First-principles data

We ran MACE-MPA-0 (machine-learned potential) on WSiO₄ in F4̄3m and found that its single-crystal elastic constant C11 is 69.94 GPa, its single-crystal elastic constant C12 is 84.80 GPa and its single-crystal elastic constant C44 is -13.32 GPa.
When CsAsF6 in R-3 is calculated with PBE (remark: doubtful: the cell is unstable against strain in DFT), the single-crystal elastic constant C11 is -7.12 GPa, the single-crystal elastic constant C12 is -19.59 GPa, the single-crystal elastic constant C13 is -10.52 GPa, the single-crystal elastic constant C33 is 15.44 GPa and the single-crystal elastic constant C44 is 2.31 GPa.
We ran PET-OMat-S (machine-learned potential) on BaCu2Se2 in I4/mmm and found that its single-crystal elastic constant C11 is 102.5 GPa, its single-crystal elastic constant C12 is 25.37 GPa, its single-crystal elastic constant C13 is 37.12 GPa, its single-crystal elastic constant C33 is 95.80 GPa and its single-crystal elastic constant C44 is -36.01 GPa.
We ran PET-MAD-S 1.6 (machine-learned potential) on AuScGa2 in Fm-3m (remark: doubtful: the cell is unstable against strain in DFT) and found that its single-crystal elastic constant C11 is 98.81 GPa, its single-crystal elastic constant C12 is 90.62 GPa and its single-crystal elastic constant C44 is -18.19 GPa.
When TiMoCu in F4̄3m is calculated with MACE-MPA-0 (machine-learned potential), the single-crystal elastic constant C11 is 107.2 GPa, the single-crystal elastic constant C12 is 106.6 GPa and the single-crystal elastic constant C44 is -27.78 GPa.
When Ag₃NiAl₄ in R3 is calculated with EAM (force field), the single-crystal elastic constant C11 is 49.82 GPa, the single-crystal elastic constant C12 is 113.6 GPa, the single-crystal elastic constant C13 is 75.85 GPa, the single-crystal elastic constant C33 is 118.3 GPa and the single-crystal elastic constant C44 is -17.74 GPa.
We ran optB88-vdW on SnCdO₂ in P4mm (on the lattice of SnZnO2) and found that its single-crystal elastic constant C11 is 37.76 GPa, its single-crystal elastic constant C12 is 77.03 GPa, its single-crystal elastic constant C13 is 10.61 GPa, its single-crystal elastic constant C33 is 22.69 GPa and its single-crystal elastic constant C44 is -29.88 GPa.
We ran PET-MAD-S 1.6 (machine-learned potential) on AgCuPdGe in F4̄3m and found that its single-crystal elastic constant C11 is 114.7 GPa, its single-crystal elastic constant C12 is 121.4 GPa and its single-crystal elastic constant C44 is 52.81 GPa.